Compound  Symmetry  System  Functional  Remark  Result  experiment
MgZnSe2  Pmc21  Al on Zn's site  r2SCAN+rVV10 with HSE06 band edges  -  (0/1+) thermodynamic transition level above the valence band edge 2.96 eV; (0/1+) thermodynamic transition level below the conduction band edge 0.04 eV  -
ZnMoTeO6  P21212, no. 18  neutral O vacancy (VO), 4c site (0.22, 0.67, 0.11), under O-rich conditions  r2SCAN+rVV10  -  formation energy of the unrelaxed defect 4.22 eV; ΔM_tot 0.0 Bohr magnetons  -
zincblende GaP  F-43m, no. 216  Mg substitutional on Ga (MgGa)  DD-RSH-CAM  -  (1-/0) thermodynamic transition level above the valence band edge 0.06 eV; (1-/0) thermodynamic transition level below the conduction band edge 2.26 eV  GaP (F-43m): defect level above the valence band = 59.9 meV, or 0.0599 eV (for Mg, acceptor), defect level above the valence band = 0.06 eV (for Mg, acceptor)
α-Be3N2  -  (1 1 1) surface, top layer 3 Be, then 3 Be and 6 Be  r2SCAN  -  surface energy per unit area 1.4 J/m2  -
Lu(SeO3)F  P21/m  Cl on O's site, site 2e at 0.08 0.25 0.47  r2SCAN with HSE06 band edges  -  (0/1+) thermodynamic transition level above the valence band edge 2.23 eV; (0/1+) thermodynamic transition level below the conduction band edge 3.18 eV; (1-/0) thermodynamic transition level above the valence band edge 3.21 eV; (1-/0) thermodynamic transition level below the conduction band edge 2.20 eV  -
Ta2O5  Pmma  (102) surface, ending in half a plane of TaO over O  r2SCAN  -  filled surface-state level above E_v 0.97 eV; depth of empty surface states below the conduction band minimum 0.55 eV; mean in-plane tensile surface stress 4.0 N/m  -
HgCd3Te4  I-42m, no. 121  Er substitutional on Hg (ErHg)  r2SCAN+rVV10 with HSE06 band edges  4f levels left out  (0/1+) thermodynamic transition level above the valence band edge 1.14 eV; (0/1+) thermodynamic transition level below the conduction band edge 0.01 eV  -
Zn4(P2S6)3  C2/m, no. 12  S vacancy (VS), site multiplicity 4, Wyckoff letter i, coordinates 0.4, 0, 0.12  DD-RSH-CAM  further charges may be stable; From another starting structure this defect rearranged the whole cell, so a lower form exists, its energies are upper limits, and its levels may be wrong  (2-/0) thermodynamic transition level above the valence band edge 2.80 eV; (2-/0) thermodynamic transition level below the conduction band edge 0.72 eV  -